With rSCAN, we obtain for In5N6Sc (No. 146) an electron band mass of 0.13 m_e.
With GGA-PBE, we obtain for CoFeNi (No. 25) a mean atomic volume of 11.2 A^3/atom.